Simulation summary

r2SCAN meta-GGA run on InPtSc in P6̄2m finished: T_c (μ* = 0.10) = 4.1 K, T_c (μ* = 0.16) = 2.1 K
r2SCAN meta-GGA run on LaNi₂P₂ in I4/mmm finished: T_c (μ* = 0.10) = 6.2 K, T_c (μ* = 0.16) = 3.4 K
r2SCAN meta-GGA run on Au4Al3 in I4/mmm finished: T_c (μ* = 0.10) = 0.00 K, T_c (μ* = 0.16) = 0.00 K
r2SCAN meta-GGA run on Mo₄Ti in R3̄m finished: T_c (μ* = 0.10) = 0.00 K, T_c (μ* = 0.16) = 0.00 K
r2SCAN meta-GGA run on Al₂Ca₃Si₂ in Immm finished: T_c (μ* = 0.10) = 0.00 K, T_c (μ* = 0.16) = 0.00 K
r2SCAN meta-GGA run on Mo2C in Pbcn finished: T_c (μ* = 0.10) = 8.5 K, T_c (μ* = 0.16) = 4.5 K
r2SCAN meta-GGA run on Al₅NbRu₆ in Immm finished: T_c (μ* = 0.10) = 0.00 K, T_c (μ* = 0.16) = 0.00 K
r2SCAN meta-GGA run on Sr2Pd2Al in Fdd2 finished: T_c (μ* = 0.10) = 0.72 K, T_c (μ* = 0.16) = 0.13 K
PBEsol with spin–orbit coupling run on Ir₂Ta₅Ti in P4̄m2 finished: T_c (μ* = 0.10) = 0.15 K, T_c (μ* = 0.16) = 0.00 K
r2SCAN meta-GGA run on Al₂NiSc in Cmcm finished: T_c (μ* = 0.10) = 0.00 K, T_c (μ* = 0.16) = 0.00 K
r2SCAN meta-GGA run on germanium triphosphide in R3̄m finished: T_c (μ* = 0.10) = 0.58 K, T_c (μ* = 0.16) = 0.00 K
r2SCAN meta-GGA run on Nb₃Ru in Pm3̄n finished: T_c (μ* = 0.10) = 3.2 K, T_c (μ* = 0.16) = 1.1 K
r2SCAN meta-GGA run on CGe₆Zr₁₀ in P3̄1m finished: T_c (μ* = 0.10) = 0.45 K, T_c (μ* = 0.16) = 0.00 K
r2SCAN meta-GGA run on Ca₂Ge₃Zn₆ in P6̄2m finished: T_c (μ* = 0.10) = 0.85 K, T_c (μ* = 0.16) = 0.17 K
PBEsol with spin–orbit coupling run on Ga₂Hf₆Ni in P6̄2m finished: T_c (μ* = 0.10) = 4.3 K, T_c (μ* = 0.16) = 2.5 K
PBEsol with spin–orbit coupling run on PdPt₂Sr₂ in Immm finished: T_c (μ* = 0.10) = 0.00 K, T_c (μ* = 0.16) = 0.00 K